First-principles data

VPd6In (P4/mmm), at 10 GPa; DFT-PBEsol; mean density of states in a window of roughly ±0.2 eV centred on EF: 0.538 states/eV per atom; maximum local spin moment: 0.104 μB; degree of spin polarisation around EF: 48.05 %
BaNbS3 (Pm-3m, No. 221), +1.5% biaxial strain in the (001) plane; AM05; mean density of states in a window of roughly ±0.2 eV centred on EF: 0.293 states/eV per atom; E(ε) − E(0): 4.965 meV atom⁻¹; average in-plane normal stress (+ tensile, − compressive): 2.431 GPa
YFe2Sn2 (I4/mmm), on the lattice of YPd2Sn2; WC; mean density of states in a window of roughly ±0.2 eV centred on EF: 1.160 states/eV per atom; degree of spin polarisation around EF: -67.43 %; maximum local spin moment: 2.558 μB
Si3Se4 (C2/m); DFT (LDA); mean density of states in a window of roughly ±0.2 eV centred on EF: 0.309 states/eV per atom
LaCu5 (F-43m, No. 216); r2SCAN-L; mean density of states in a window of roughly ±0.2 eV centred on EF: 0.530 states/eV per atom
VMnFeMg (F-43m, No. 216); MS-PBEl (remark: doubtful); mean density of states in a window of roughly ±0.2 eV centred on EF: 0.674 states/eV per atom; average Fermi velocity: 3.255 10⁵ m/s; degree of spin polarisation around EF: -17.67 %; maximum local spin moment: 3.570 μB
MgHf2C (R3m, No. 160); HISS; mean density of states in a window of roughly ±0.2 eV centred on EF: 0.429 states/eV per atom; average Fermi velocity: 4.871 10⁵ m/s
Mg2Hf2Nb (I4/mmm, No. 139); AM05; mean density of states in a window of roughly ±0.2 eV centred on EF: 0.726 states/eV per atom